Simulation summary

tetragonal Sn2TeS (P4/mmm) by PET-OMat-S (machine-learned potential) → energy of mixing from SnTe and SnS in the Fm-3m structure 85.17 meV/atom